{"formula": "Y4SnSbN", "sg": "Cmcm", "xc": "r2SCAN+rVV10", "mean Y Bader volume [Å^3]": 17.1, "mean Sn Bader volume [Å^3]": 44.8, "mean Sb Bader volume [Å^3]": 43.8, "mean N Bader volume [Å^3]": 15.3}
{"formula": "HfMn₂Al₁₀ intermetallic", "sg": "#63", "xc": "DFT (r2SCAN)", "mean Hf Bader volume [Å^3]": 16.8, "mean Mn Bader volume [Å^3]": 24.9, "mean Al Bader volume [Å^3]": 13.3}
{"formula": "TiTa₂Nb intermetallic", "sg": "#225", "xc": "DFT (r2SCAN)", "mean Ti Bader volume [Å^3]": 11.4, "mean Ta Bader volume [Å^3]": 20.8, "mean Nb Bader volume [Å^3]": 18.3}
{"formula": "Mn2VAl", "sg": "Fm-3m", "xc": "DFT (r2SCAN)", "mean Mn Bader volume [Å^3]": 15.5, "mean V Bader volume [Å^3]": 12.3, "mean Al Bader volume [Å^3]": 12.3}
{"formula": "Rb3NaZn2H8", "sg": "P-3m1", "xc": "DFT (r2SCAN)", "mean Rb Bader volume [Å^3]": 28.6, "mean Na Bader volume [Å^3]": 10.1, "mean Zn Bader volume [Å^3]": 17.2, "mean H Bader volume [Å^3]": 13.5}
{"formula": "WMnIr₂ intermetallic", "sg": "#139", "xc": "DFT (r2SCAN)", "mean W Bader volume [Å^3]": 13.2, "mean Mn Bader volume [Å^3]": 9.7, "mean Ir Bader volume [Å^3]": 17.1}
{"formula": "SrTaO₃ (strontium tantalum oxide)", "sg": "#127", "xc": "DFT (r2SCAN)", "mean Sr Bader volume [Å^3]": 16.3, "mean Ta Bader volume [Å^3]": 9.9, "mean O Bader volume [Å^3]": 13.0}
{"formula": "Ni₃PtCu intermetallic", "sg": "#12", "xc": "DFT (r2SCAN)", "mean Ni Bader volume [Å^3]": 10.6, "mean Pt Bader volume [Å^3]": 16.6, "mean Cu Bader volume [Å^3]": 10.8}
{"formula": "VCoIr", "sg": "P63/mmc", "xc": "DFT (r2SCAN)", "mean V Bader volume [Å^3]": 8.8, "mean Co Bader volume [Å^3]": 11.1, "mean Ir Bader volume [Å^3]": 17.7}
{"formula": "SrAu₃Ge (strontium gold germanide)", "sg": "#129", "xc": "DFT (r2SCAN)", "mean Sr Bader volume [Å^3]": 19.0, "mean Au Bader volume [Å^3]": 24.8, "mean Ge Bader volume [Å^3]": 17.4}
{"formula": "Nb₄AuC₂Se", "sg": "#187", "xc": "DFT (r2SCAN)", "mean Nb Bader volume [Å^3]": 12.8, "mean Au Bader volume [Å^3]": 23.9, "mean C Bader volume [Å^3]": 11.7, "mean Se Bader volume [Å^3]": 20.6}
{"formula": "PaPuO₄ (protactinium plutonium oxide)", "sg": "#141", "xc": "r2SCAN+U", "mean Pa Bader volume [Å^3]": 15.2, "mean Pu Bader volume [Å^3]": 16.8, "mean O Bader volume [Å^3]": 12.3}
{"formula": "Ba₃SrS (barium strontium sulfide)", "sg": "#221", "xc": "r2SCAN+rVV10", "mean Ba Bader volume [Å^3]": 45.2, "mean Sr Bader volume [Å^3]": 82.7, "mean S Bader volume [Å^3]": 37.2}
{"formula": "perovskite FeTiO₃", "xc": "r2SCAN+U", "mean Fe Bader volume [Å^3]": 9.6, "mean Ti Bader volume [Å^3]": 6.7, "mean O Bader volume [Å^3]": 11.5}
{"formula": "SrCaMgSi₂O₇", "sg": "#4", "xc": "DFT (r2SCAN)", "mean Sr Bader volume [Å^3]": 17.1, "mean Ca Bader volume [Å^3]": 12.5, "mean Mg Bader volume [Å^3]": 5.0, "mean Si Bader volume [Å^3]": 2.8, "mean O Bader volume [Å^3]": 17.0}
{"formula": "LuMnF5", "sg": "C2/c", "xc": "r2SCAN+U", "mean Lu Bader volume [Å^3]": 12.0, "mean Mn Bader volume [Å^3]": 10.9, "mean F Bader volume [Å^3]": 17.0}
{"formula": "CaPd4As3", "sg": "P4/mmm", "xc": "DFT (r2SCAN)", "mean Ca Bader volume [Å^3]": 13.8, "mean Pd Bader volume [Å^3]": 18.6, "mean As Bader volume [Å^3]": 19.0}
{"formula": "VMo₂Cr₆ intermetallic", "sg": "#12", "xc": "DFT (r2SCAN)", "mean V Bader volume [Å^3]": 11.1, "mean Mo Bader volume [Å^3]": 17.3, "mean Cr Bader volume [Å^3]": 12.7}
{"formula": "PaBr₄F", "sg": "#87", "xc": "r2SCAN+rVV10", "mean Pa Bader volume [Å^3]": 18.4, "mean Br Bader volume [Å^3]": 40.1, "mean F Bader volume [Å^3]": 16.2}
{"formula": "Cu₃O₂(BO₃)", "sg": "#14", "xc": "DFT (r2SCAN)", "mean Cu Bader volume [Å^3]": 9.2, "mean B Bader volume [Å^3]": 1.6, "mean O Bader volume [Å^3]": 12.1}
{"formula": "Ba₃Zn₃Al intermetallic", "sg": "#12", "xc": "DFT (r2SCAN)", "mean Ba Bader volume [Å^3]": 33.6, "mean Zn Bader volume [Å^3]": 33.3, "mean Al Bader volume [Å^3]": 24.6}
{"formula": "Ag₄FeF₈ (silver iron fluoride)", "sg": "#12", "xc": "r2SCAN+U", "mean Ag Bader volume [Å^3]": 19.0, "mean Fe Bader volume [Å^3]": 7.1, "mean F Bader volume [Å^3]": 14.5}
{"formula": "BaB₂Se₄", "sg": "#66", "xc": "r2SCAN+rVV10", "mean Ba Bader volume [Å^3]": 27.8, "mean B Bader volume [Å^3]": 6.8, "mean Se Bader volume [Å^3]": 31.8}
{"formula": "Tl₃InBr₆ (thallium indium bromide)", "sg": "#84", "xc": "r2SCAN+rVV10", "mean Tl Bader volume [Å^3]": 30.5, "mean In Bader volume [Å^3]": 15.0, "mean Br Bader volume [Å^3]": 34.3}